With TM, we obtain for Bi1 Ti1 Zr1 (space group I4/mmm) a cell volume per atom of 22 Å^3/atom.

Calculations on In1 N1 O2 Zn2 (space group Cmc21) with DFT (r2SCAN) yield a cell volume per atom of 13 Å^3/atom.

Calculations on ordered Sr0.5Ca0.5Cd (space group Fm-3m) with DFT (r2SCAN) yield a cell volume per atom of 30 Å^3/atom.

Calculations on OsTl2 (space group I4/mmm) with DFT (r2SCAN) yield a cell volume per atom of 22 Å^3/atom.